DFT results

Crystal & System & Functional & Mean anion travel with respect to the cation sublattice [Å] & Path-averaged Z* per anion [e] \\
\hline
Cr-doped polar orthorhombic ZrO₂ (Pca2₁) with Cr on 6.25% of cation sites and charge-compensating vacancies on 1.56% of O sites & stress-free, single Zr₃₀Cr₂O₆₃ special quasirandom structure, collective polarization reversal through the nonpolar tetragonal intermediate & r2SCAN+rVV10 & 0.519 & -1.94 \\
ZrO₂ in the polar orthorhombic phase (space group Pca2_1, No. 29) with uncompensated V_O on 1.56% of O sites & zero stress, Zr₃₂O₆₃ supercell, homogeneous switching with the polar and spacer layers exchanging roles & r2SCAN+rVV10 & 0.582 & -2.00 \\
cation-deficient wurtzite AlN with 2.08% of cation sites vacant to compensate Hf on 6.25% of cation sites & unstressed, one Al₄₄Hf₃N₄₈ SQS, uniform polarity inversion across the flat-layer hexagonal state & r2SCAN+rVV10 & 1.150 & -2.96 \\
wurtzite-type AlN with zinc substituted on 25% and vanadium on 12.5% of the cation sites & unstressed, one Al₃₀Zn₁₂V₆N₄₈ SQS, uniform polarity inversion across the flat-layer hexagonal state & r2SCAN+rVV10 & 1.205 & -2.99 \\